First-principles data

[SCAN] Al in #167: electronic DOS in a window of about ±0.2 eV centered on the Fermi energy = 0.398 states/eV per atom
[PBEsol] Hf3Nb2N5 in R-3m, -1% uniaxial strain along [1-100]: mean atomic volume = 10.9 Å3/atom